Q: What does ωB97M-V/SMD//B3LYP-D4 give for the fourth transition state in the aqueous cleavage of the Al-O bond of Al(OH)2(H2O)-OSi(OH)3 (a cluster model of a silicate of Al) by HF2⁻ (3 further explicit waters, etchant at 1 mol/L, a path on which the metal first binds the new group; at this point: Al-O breaks)?
A: The Al(central)–O(leaving) Wiberg index is 0.13, the net atomic charge of the aluminum centre from intrinsic atomic orbitals is 1.56 e and the intrinsic atomic orbital (IAO) charge of the departing oxygen is -0.89 e.

Task: estimate the r2SCAN+rVV10 result for the band of the rock of CH3 bonded to Si (mixed with the antisymmetric Si-C stretch of CH3 bonded to Si; the 3rd highest in wavenumber of 3 such; one mode per cell) at the reacting site after the step N-H* + SiMe2(NMe2)2 → N-SiMe2(NMe2)* + HNMe2 on (0001) surface of β-Si₃N₄ bearing 6.0 NH₂ and 6.0 NH per square nanometer (A_cell = 1.5 nm²) (remark: such values missed their lab check in r2SCAN+rVV10; the product may have lower forms).
Answer: harmonic vibrational wavenumber ν̃ 676 1/cm and harmonic wavenumber ν̃ of the deuterated analogue (D instead of H) 543 1/cm

Q: What does DFT (r2SCAN) give for an O atom (bonded to 4 In; 3.29 Å from the defect) at an O vacancy (charge 0; the missing O was bonded to 3 In and 1 Ga; nearest metals Ga at 1.5 Å, In at 1.8 Å, In at 2.3 Å, In at 2.8 Å and In at 3.8 Å) in a-InGaZnO (In:Ga:Zn = 4:1:1) (remark: such values missed their lab check; a learned potential made the glass)?
A: The ¹⁷O quadrupole coupling C_Q (eQV_zz/h) is -2.17 MHz and the quadrupolar asymmetry parameter η_Q is 0.54.

Task: estimate the LAK on r2SCAN geometries result for an O atom (neighbours Ga at 1.84 Å (which has 4 O), In at 2.16 Å (3 O), In at 2.17 Å (5 O); 3.11 Å from the defect) at interstitial H (charge 0; as a hydroxyl; nearest metals Ga at 2.4 Å, Ga at 2.6 Å, In at 2.7 Å, In at 2.8 Å and Ga at 2.8 Å) in indium gallium oxide (amorphous, 1 In per 1 Ga) (remark: a learned potential made the glass; this form is never the stable one in HSE06).
Answer: s-projected atomic spin population (PAW sphere) 0.005 electrons and l = 1 projected spin population in the atom's PAW augmentation sphere 0.063 electrons

Task: estimate the r2SCAN+rVV10 result for a single Cu adatom on the Ir(110) surface (remark: this method missed its lab check on metal adatoms; the program warned about an electronic state; the slab's magnetism may be an artefact).
Answer: E_ads (vs. isolated atom, negative = bound) -4.433 eV

Q: What does LAK ΔSCF on r2SCAN geometries give for the metal atom (of those within 4 Å) whose 1s level changes most at an O vacancy (charge +2) in gallium zinc oxide (amorphous, 5 Ga per 1 Zn) (remark: not checked against measurements; a learned potential made the glass; some sites include a lasting rearrangement of the glass)?
A: The 1-standard-deviation spread of the Ga 2p XPS chemical shift over the 7 sites at which that atom is gallium is 0.47 eV.

Q: What does LAK give for tetragonal Pd₂SrP₂ [No. 139] (structure optimized with r2SCAN)?
A: The ⟨v_F⟩ is 6.88 ×10⁵ m/s.

Task: estimate the DD-RSH-CAM result for gallium incorporated on the dysprosium sublattice (Ga_Dy) in cubic dysprosium oxide (at the 8a Wyckoff position with 6 O nearest neighbours, average distance 2.28 Å) (remark: a further charge may be stable).
Answer: lowest stable defect charge state -2 e

Task: estimate the ωB97M-V/C-PCM//B3LYP-D4 with no outer waters and a literature proton hydration energy result for the proton dissociation step [Ga(C₂H₃N₃)(H₂O)₅]^3+ <=> [Ga(C₂H₃N₃)(OH)(H₂O)₄]^2+ + H^+ in water (ligand, in any protonation state: 1,2,4-triazole) (remark: the same calculation in ωB97M-V/SMD missed its lab check).
Answer: acid dissociation constant (pKa) at 25 °C -10.4

Q: What does HISS give for Cl_i in a-In-Zn-O (In:Zn = 5:1) (site mean, E_F set to the CBM, μ = ½E(Cl₂)) (remark: a learned potential made the glass; not checked against measurements)?
A: The charged-state formation energy (q = -1) is -1.14 eV.

Task: estimate the transition-state theory on r2SCAN+rVV10 result for the reaction Ru(EtCp)2 → C14H17Ru* + H* (by C-H scission; Ru(EtCp)2 = bis(ethylcyclopentadienyl)ruthenium) at a full inhibitor layer of butylamine (bound by BuNH2 → C4H10N* + ½ H2; 6.1 per nm²), less one molecule per cell, on Cu (111), bare (surface cell area 1.48 nm², p = 10 Pa) (remark: not checked against measurements; an unconfirmed saddle; assumes that the H is carried off; with estimated vibrations).
Answer: common logarithm of the net per-site reaction rate in s⁻¹ at 150 °C, competition from other reactions ignored -16.6, common logarithm of the net per-site reaction rate in s⁻¹ at 250 °C, competition from other reactions ignored -13.5 and common logarithm of the net per-site reaction rate in s⁻¹ at 350 °C, competition from other reactions ignored -11.4

Task: estimate the DFT (LDA) result for a (110) superlattice of rock-salt SrO and BaO (1 and 1 cation planes in turn, stress-free, space group P4mm, pseudocubic axes a ≤ b, single domain at 0 K and fixed strain) (remark: not checked against measurements; functionals disagree on how polar it is; the cell is polar, so this may be a frozen ferroelectric's response).
Answer: average static dielectric constant 32.5, out-of-plane ε_s 38.8, static dielectric tensor component ε_aa 38.8, b-axis static dielectric constant 38.8 and static permittivity parallel to the c axis 19.8

Task: estimate the DFT (r2SCAN) result for an O atom (bonded to 3 Zr at 2.13 to 2.35 Å and 1 Ti at 2.15 Å; 2.2 Å into the monoclinic ZrO2(010) from the electrode's outer plane) in a stack of monoclinic ZrO₂(010) sandwiched between TiN(001) electrodes (remark: one small model of the interface; the stack has a lower, rebuilt form; the stack's own moments are left out).
Answer: net atomic charge of O from Bader analysis of the ground state -1.37 e and electron gain Δn at the core-hole site (bands within ~1 eV of E_F) -0.01

Q: What does PBE0-D3(BJ)//ωB97X-D3(BJ) give for gaseous ZrCl2(NH2) (name: amidodichlorozirconium) (remark: not checked against measurements)?
A: The IE_v is 7.28 eV, the adiabatic ionization energy is 7.11 eV, the vertical electron affinity (VEA) is 0.64 eV, the adiabatic electron affinity E_ea is 0.75 eV and the vertical detachment energy of the anion is 0.99 eV.

Q: What does DFT-PBEsol give for the polar Pca2₁ phase of Hf₀.₅Zr₀.₅O₂ with 3.12 cat.% Ca and compensating vacancies on 1.56% of O sites (uniform switching through the tetragonal structure, (111) film, ε_biax = +2%, one quasirandom Zr₁₆Hf₁₅CaO₆₃ cell) (remark: not checked against measurements; the tetragonal structure is no minimum here, so the path may pass by others)?
A: The polarization switching barrier is 30.2 meV per formula unit, the energy offset of the reversed-polarization state from the starting state, without dopant migration is 7.8 meV per formula unit and the ferroelectric polarization P_s along c, half of the total reversal 2P_s is 44.2 μC cm⁻².

Task: estimate the LAK on r2SCAN geometries result for an O atom (bonded to 1 In, 1 Ga and 2 Zn at 1.90 to 2.19 Å) in a-InGaZnO (In:Ga:Zn = 4:2:3) (quenched sample no. 1, free of defects) (remark: such values missed their lab check; a learned potential made the glass).
Answer: ¹⁷O quadrupole coupling C_Q (eQV_zz/h) 2.54 MHz